Calculated properties

At the GGA-PBEsol level, the (101) surface of rutile GeO2 (P42/mnm) (4.8 Å film) shows a surface energy of 1.0 J/m2.

According to GGA-PBE, the Au2CuSn3 (11-20) surface (R-3c) (slab thickness = 7.4 Å) (remark: doubtful: it includes the strain energy of another functional's geometry) has a surface energy of 0.8 J/m2.

According to GGA-PBEsol, the WC-type MoP (11-20) surface (slab thickness = 11.3 Å) (remark: doubtful: it includes the strain energy of another functional's geometry) has a surface energy of 2.7 J/m2.

According to LDA, the Co2NiSi6 (100) surface (I4/mmm) (slab thickness = 5.6 Å) (remark: doubtful: it includes the strain energy of another functional's geometry) has a surface energy of 2.0 J/m2.

According to GGA-PBEsol, the MnP-type NiGe (001) surface (slab thickness = 8.6 Å) has a surface energy of 1.7 J/m2.

According to r²SCAN, the TiNiGa (10-10) surface (P-62m) (slab thickness = 5.8 Å) (remark: doubtful: it includes the strain energy of another functional's geometry) has a surface energy of 2.4 J/m2.

At the GGA-PBEsol level, the (111) surface of L12 PdCu3 (Pm-3m) (10.6 Å film) shows a surface energy of 1.6 J/m2.

At the GGA-PBE level, the WIrO4 (100) surface (Cmmm) (slab thickness = 6.6 Å) shows a surface energy of 1.4 J/m2.

At the GGA-PBEsol level, the (10-10) surface of AuCuSn2 (P-3m1) (3.7 Å film) shows a surface energy of 0.7 J/m2.

At the PET-OMat-S (machine-learned potential) level, the Sr2LaTaAs4 (100) surface (C2/m) (slab thickness = 14.3 Å) shows a surface energy of 0.9 J/m2.

According to GGA-PBEsol, the Zn2SeTe (100) surface (Pmn21) (slab thickness = 6.2 Å) has a surface energy of 0.3 J/m2.

According to PET-OMat-S (machine-learned potential), the Au3AgIn (11-20) surface (P3m1) (slab thickness = 6.9 Å) has a surface energy of 0.6 J/m2.

According to PET-OMat-S (machine-learned potential), the ZnSiN2 (11-20) surface (P3m1) (slab thickness = 7.6 Å) has a surface energy of 1.0 J/m2.

At the WC level, the (110) surface of beta-HgS (F-43m) (6.3 Å film) (remark: doubtful: it includes the strain energy of another functional's geometry) shows a surface energy of 0.4 J/m2.

At the LDA level, the GaAl2NAs2 (100) surface (Imm2) (slab thickness = 5.7 Å) (remark: doubtful: it includes the strain energy of another functional's geometry) shows a surface energy of 0.9 J/m2.

At the PET-OMat-S (machine-learned potential) level, the CsKBr2 (11-20) surface (P-3m1) (slab thickness = 4.7 Å) shows a surface energy of 0.1 J/m2.

According to GGA-PBEsol, the Ga3PAs2 (100) surface (Imm2) (slab thickness = 5.9 Å) has a surface energy of 0.8 J/m2.

According to GGA-PBEsol, the matlockite-type BaHCl (100) surface (slab thickness = 4.3 Å) has a surface energy of 0.4 J/m2.

Experiment gives ZrO2 (tetragonal, P42/nmc) a mean surface energy of 0.9 J/m² (powder, nanostructure, surface enthalpy, nanocrystalline, area from XRD crystallite size, oxide melt solution calorimetry). At the TPSS level, the (100) surface of ZrO2 (P42/nmc) (7.2 Å film) (remark: doubtful: it includes the strain energy of another functional's geometry) shows a surface energy of 1.0 J/m2.

At the LDA level, the ZrTiSi4 (010) surface (Amm2) (slab thickness = 3.6 Å) (remark: doubtful: it includes the strain energy of another functional's geometry) shows a surface energy of 2.3 J/m2.

At the GGA-PBEsol level, the WMo (010) surface (Cmmm) (slab thickness = 6.7 Å) (remark: doubtful: it includes the strain energy of another functional's geometry) shows a surface energy of 3.4 J/m2.

At the GGA-PBE level, a (110)-oriented surface of sinoite (Si2N2O) (slab thickness = 4.7 Å) (remark: doubtful: it includes the strain energy of another functional's geometry) shows a surface energy of 1.8 J/m2.

According to GGA-PBEsol, the beta-MnB (001) surface (slab thickness = 8.1 Å) has a surface energy of 3.7 J/m2.

According to MACE-MPA-0 (machine-learned potential), the Li4Ag2InBi (11-20) surface (R3m) (slab thickness = 11.6 Å) has a surface energy of 0.5 J/m2.

At the RPBE level, the antifluorite Ir2P (111) surface (slab thickness = 16.1 Å) (remark: doubtful: it includes the strain energy of another functional's geometry) shows a surface energy of 1.9 J/m2.

At the r²SCAN level, the Rb2Pd3Se4 (010) surface (Fddd) (slab thickness = 5.7 Å) shows a surface energy of 0.7 J/m2.

According to PET-OMat-S (machine-learned potential), the ZrTiCoSi2 (100) surface (I-4m2) (slab thickness = 5.6 Å) has a surface energy of 1.9 J/m2.

At the MACE-MPA-0 (machine-learned potential) level, the LaRu2P2 (101) surface (I4/mmm) (slab thickness = 3.8 Å) shows a surface energy of 1.4 J/m2.

According to r2SCAN+D3(BJ), the CaSiGe (11-20) surface (R3m) (slab thickness = 7.8 Å) (remark: doubtful: it includes the strain energy of another functional's geometry) has a surface energy of 1.2 J/m2.

According to AM05, the FeCoPd (100) surface (I4mm) (slab thickness = 5.6 Å) (remark: doubtful: it includes the strain energy of another functional's geometry) has a surface energy of 2.1 J/m2.

According to SevenNet-l3i5 (machine-learned potential), the C54-TiSi2 (001) surface (slab thickness = 4.3 Å) has a surface energy of 1.7 J/m2.

At the GGA-PBEsol level, the AlTaO4 (100) surface (C2/m) (slab thickness = 11.6 Å) shows a surface energy of 1.5 J/m2.